First-principles data

- CsRbCr$_2$Cl$_6$ (No. 9): r²SCAN+rVV10 formation energy -1.86 eV atom⁻¹
- lithium hexafluoroferrate(III) (Li$_3$FeF$_6$) (No. 12): r2SCAN formation energy -2.92 eV atom⁻¹
- Sc$_6$NiSi$_2$ (No. 140): PBE formation energy -0.47 eV atom⁻¹
- Tl$_2$PdBr$_4$ (No. 123): r²SCAN+rVV10 formation energy -0.72 eV atom⁻¹
- CoHfBr5F (P21): r²SCAN+U formation energy -1.60 eV atom⁻¹
- Ba$_2$Ni$_2$O$_5$ (No. 156): r²SCAN+U formation energy -1.85 eV atom⁻¹
- YMn4Au3 (No. 123): r2SCAN formation energy -0.46 eV atom⁻¹
- BaCuSb$_2$ (No. 129): r2SCAN formation energy -0.63 eV atom⁻¹